HSE06 gives Cu4Al3GaSe2Te6 (P1) (remark: doubtful: it includes the strain energy of another functional's geometry) an enthalpy of mixing ΔH_mix from the Cm end members Cu2Ga2SeTe3 and Cu2Al2SeTe3 of -0.848 meV per atom.